At the r²SCAN + spin-orbit coupling level, tetragonal CaCu2Si2 [No. 139] (remark: not checked against measurements) shows a product of bulk resistivity and electron mean free path for current along a, with constant mean free path of 14.0 ×10⁻¹⁶ Ω m², a ρ₀λ product along c (constant mean free path approximation) of 9.87 ×10⁻¹⁶ Ω m² and a directionally averaged resistivity–mean free path product, constant-λ approximation of 12.3 ×10⁻¹⁶ Ω m².
According to LAK, Ba7Al13 [P-3m1] (r2SCAN structure) has a product of bulk resistivity and electron mean free path for current along a, with constant mean free path of 26.3 ×10⁻¹⁶ Ω m², a ρ₀λ product along c (constant mean free path approximation) of 91.2 ×10⁻¹⁶ Ω m² and a ρλ (constant λ, from direction-averaged σ) of 34.5 ×10⁻¹⁶ Ω m².
According to DFT-PBEsol, tetragonal Os2Al3 [No. 139] (cell and coordinates from the r²SCAN meta-GGA) has a product of bulk resistivity and electron mean free path for current along a, with constant mean free path of 11.7 ×10⁻¹⁶ Ω m², a ρ₀λ product along c (constant mean free path approximation) of 39.2 ×10⁻¹⁶ Ω m² and a ρλ (constant λ, from direction-averaged σ) of 15.3 ×10⁻¹⁶ Ω m².
According to r²SCAN + spin-orbit coupling, orthorhombic Sc2Pt [No. 62] (r2SCAN cell and atomic positions, with c > a > b) has a product of bulk resistivity and electron mean free path for current along a, with constant mean free path of 36.7 ×10⁻¹⁶ Ω m², a (ρ₀λ)_b, constant mean free path of 20.8 ×10⁻¹⁶ Ω m², a ρ₀λ product along c (constant mean free path approximation) of 28.1 ×10⁻¹⁶ Ω m² and a ρλ (constant λ, from direction-averaged σ) of 27.0 ×10⁻¹⁶ Ω m².